Calculated properties

Crystal & System & Functional & Remark & Result \\
\hline
Cp adsorbed on Al/Sc-terminated Al3Sc(111) & - & rev-vdW-DF2 & this method missed its lab check & E$_{form}$ using CH$_4$ gas and H$_2$ gas as references 4.34 eV \\
[LaF$_5$(OH)]³⁻(aq) & octahedral, singlet & ωB97M-V/SMD//B3LYP-D4 with no outer waters & - & intrinsic atomic orbital partial charge on lanthanum 1.50 e; mean q$_{IAO}$ per F ligand -0.76 e; IAO charge on the hydroxide ligand -0.70 e; net atomic charge of the most positive H from IAO population analysis 0.355 e \\
polar o-phase (Pca21) ZrO$_2$ (100) film with 2 layers of metal ions and vacuum on both sides & polar axis c, in-plane lattice relaxed, with areas as cut, bare & r2SCAN+rVV10 & not checked against measurements; the film left that phase as it relaxed, and what it became depends on the search & interlayer separation Δz between cation planes 1 and 2 (plane 1 at the surface, two-face average) 2.413 angstrom \\
gas-phase abstraction Ru(cymene)(tmm) + OH → Ru(cyclo[C(CH(CH3)2)CHCHC(CH2)CHCH])(tmm) + H2O & cymene: p-cymene, tmm: trimethylenemethane & PW6B95-D3(BJ)//ωB97X-D3(BJ) & the same calculation in ωB97M-V missed its lab check on transition metals' reaction enthalpies & enthalpy change of the reaction at 298 K -113.6 kJ mol⁻¹ \\
amorphous multicomponent oxide with In, Ga and Zn cations in a mole ratio of 2:1:1 & O atom (bonded to 4 In; 2.75 Å from the defect) at an O vacancy holding one H (charge +1; as H on metal; the missing O was bonded to 3 In and 1 Ga; nearest metals In at 2.0 Å, Ga at 2.0 Å, In at 2.7 Å, In at 3.3 Å and Ga at 3.6 Å) & HSE06 on r2SCAN geometries & such values missed their lab check; a learned potential made the glass; the sign means little, as η is near 1 & ¹⁷O quadrupolar coupling constant C_Q 1.84 MHz \\
polar orthorhombic HfO$_2$ (space group 29) with cation-site Sc at 18.8% and compensating O vacancies on 4.69% of the O sublattice & stress-free, one quasi-random Hf26Sc6O61 cell, uniform polarization reversal with the polar and spacer layers swapping roles & r2SCAN+rVV10 & this method missed its lab check; the polar phase is strongly distorted; a more distorted form of the stress-free polar phase is lower; real films switch at far lower fields & forward-switching intrinsic E$_c$, from the steepest gradient of the energy–polarization path 8.6 MV/cm; backward-switching intrinsic E$_c$, from the steepest gradient of the energy–polarization path 1.6 MV/cm \\
AlH(CH$_3$)$_2$* → AlH(CH$_3$)* + CH$_3$* on Al-terminated θ-CuAl$_2$(001) & - & optB88-vdW//rev-vdW-DF2 & this method puts whole depositions too far uphill & Δ$_r$E for separately adsorbed species -0.15 eV \\
α-cristobalite SiO$_2$(101) slab with single (Q3) silanols at a coverage of 4.9 nm⁻² & C atom (in C8H21HfN2; bonded to 2 H, N and C; C-N 1.46 Å, C-C 1.53 Å; one of 3 alike) of the adsorbed product of the step O-Hf(NEt2)3* → O-HfH(NEt2)2* + EtN=CHMe (earlier: Hf(NEt2)4 binds at O-H and loses NEt2 as HNEt2), coverage 0.61 per nm² & r2SCAN+rVV10 & the product may have lower forms & bond length d(C-H) 1.10 angstrom; height along the surface normal, measured from the adsorbate-free slab's topmost heavy atom 2.0 angstrom \\
one N atom replacing one O atom in a-InGaZnO$_4$ at a reduced density of 5.24 g/cm³ & at an O site originally bonded to Ga at 1.81 Å, Ga at 1.85 Å, Zn at 2.01 Å & HSE06 (relaxed in HSE06) & a learned potential made the glass; not checked against measurements, and a related check on crystals missed; the RPA puts such levels lower in energy; one site in one model; may include the glass's own relaxation; includes a lasting rearrangement of the glass & (+1/-1) level's depth below the conduction band minimum 0.97 eV \\
SiH$_2$Cl* → SiH$_2$* + Cl* on Cu(111) & - & RPBE//rev-vdW-DF2 & not checked against measurements & Δ$_r$E for separately adsorbed species 0.24 eV \\
H-decorated O vacancy near the interface of amorphous SiO$_2$ on amorphous InGaZnO$_4$ (interface model 2) & 1.2 Å into the amorphous InGaZnO4 from interface 1 & r²SCAN & one site in one model; the defect moves or rebonds away from this site; a nearby site is lower; a lower structure may be missing; the passivant doesn't stay bonded at the defect; binding against interstitial H probably comes from the glass's unlike sites, not an attraction; an unsure charge correction; its depth differs with its charge; not checked against measurements & binding energy versus interstitial H 5.0 Å into amorphous InGaZnO$_4$, positive if bound, E$_F$ at the center of the a-InGaZnO$_4$ band gap 1.61 eV \\
clean Ge(001)-2×1 & reaction 2 Bi (top layer) → Bi2(g) + a dimer vacancy (desorption of a group V dimer) at the two atoms of one dimer (bare Bi and bare Bi), 2.56 nm² cell & r2SCAN+rVV10 & not checked against measurements & reaction energy to the separated products 5.35 eV \\